MS-PBEl gives Ag4Bi (space group C2/m) a density of states within about 0.2 eV of the Fermi energy of 0.261 states/eV per atom.
r²SCAN gives KCaNb2O6 (space group Cmmm) (+4.5% shear strain between [010] and [001]) a density of states within about 0.2 eV of the Fermi energy of 0.183 states/eV per atom, a strain energy per atom of 6.507 meV per atom and a shear stress τ of 3.634 GPa.